Computed values

According to r²SCAN, monoclinic Na2NpS6Ti2 [No. 12] has a Np spin moment magnitude (with SOC) of 3.01 μ_B, a Ti spin moment magnitude (with SOC) of 0.65 μ_B and a total spin moment M_spin with spin–orbit coupling (SOC) of 4.87 μB per formula unit. According to HSE06, hexagonal BiK2SbZn2 [No. 187] has a theoretical bandgap of 0.40 eV. According to r2SCAN+rVV10, triclinic C12H22N2O2S2 [No. 2] has a nearest-neighbour bond length d(C–H) of 1.09 Å, a nearest-neighbour bond length d(C–O) of 1.24 Å, a nearest-neighbour bond length d(C–N) of 1.36 Å and a nearest-neighbour bond length d(C–S) of 1.81 Å. According to r²SCAN, orthorhombic CoIrSi4Y2 [No. 38] has a real part ε1 of the complex permittivity for 633 nm light of -0.81 and an imaginary part of the dielectric constant at a wavelength of 633 nm of 14. According to r²SCAN, tetragonal Cu4PtY5 [No. 123] has a 400–700 nm absorption cross section per volume of a sphere in water in the small-particle limit of 30 μm²/μm³ and a 700–1350 nm absorption cross section per volume of a sphere in water in the small-particle limit of 6.2 μm²/μm³. According to r²SCAN, tetragonal CaScZn2 [No. 123] has a C11 of 82.7 GPa, a C12 of 46.1 GPa, a C13 of 33.7 GPa, a C33 of 104 GPa, a C44 of 43.4 GPa and a C66 of 59.6 GPa. At the HSE06 level, cubic AgSe8Ti4 [No. 216] shows a largest absolute integrated magnetization in any Ti atomic sphere of 0.25 μ_B. According to r2SCAN+U+rVV10, monoclinic Cl8CrPb2Sr [No. 10] has a principal EFG component Vzz at the Sr site of 6.05 ×10²¹ V/m², an asymmetry parameter of the electric field gradient at Sr of 0.16, a Sr quadrupolar coupling constant CQ (absolute value) of 44.6 MHz, a max. NQR freq. (Sr) of 7.42 MHz, a principal EFG component Vzz at the Pb site of 11.5 ×10²¹ V/m² and an asymmetry parameter of the electric field gradient at Pb of 0.42. At the r2SCAN+rVV10 level, Cs3CdBr6 [Cmc21] shows a mean atomic volume of 43.7 A^3/atom. According to r2SCAN+U, monoclinic Cl6KLi2U [No. 15] has a K 3p electron count per atom (filled states) of 6.0, a DOS-weighted average of E − E_VBM over occupied K 3p states of -14.05 eV, a U 6d electron count per atom (filled states) of 1.6, a U 5f electron count per atom (filled states) of 3.2, a DOS-weighted average of E − E_VBM over occupied U 5f states of -0.08 eV and a Cl 3p electron count per atom (filled states) of 5.6. According to r²SCAN, triclinic F6LaPd [No. 2] has a largest local spin moment inside an integration sphere of 0.62 μ_B. At the r2SCAN+U level, tetragonal Br10NaPu4 [No. 87] shows a theoretical band gap Eg of the nonmetallic spin channel of 4.87 eV. According to r2SCAN+U, β-manganese dioxide has a G of 119 GPa, a Young's modulus of 308 GPa, a negative ratio of transverse to axial strain of 0.29, a ρ of 5.21 g/cm3, a B of 249 GPa and a universal anisotropy of 4.1. Measurements on MnO2 (P42/mnm) find a density of 5.08 g/cm³ (pyrolusite) and a bulk modulus of 260 GPa (pyrolusite, isothermal). At the r²SCAN level, hexagonal Ca2MgRh3 [No. 194] shows an optical reflectivity R at 450 nm of 53 %, an optical reflectivity R at 550 nm of 61 %, an optical reflectivity R at 633 nm of 62 % and an optical reflectivity R at 650 nm of 62 %. According to r²SCAN, orthorhombic Ca2S3Sr [No. 71] has a principal EFG component Vzz at the Sr site of -1.79 ×10²¹ V/m², an asymmetry parameter of the electric field gradient at Sr of 0.85, a Sr quadrupolar coupling constant CQ (absolute value) of 13.2 MHz, a max. NQR freq. (Sr) of 2.07 MHz, a principal EFG component Vzz at the Ca site of 0.59 ×10²¹ V/m² and an asymmetry parameter of the electric field gradient at Ca of 0.47. According to r2SCAN+rVV10, C4H10DyN3O12 [P-1] has a C45 of 2.7 GPa, a C46 of -3.1 GPa and a C56 of -0.5 GPa.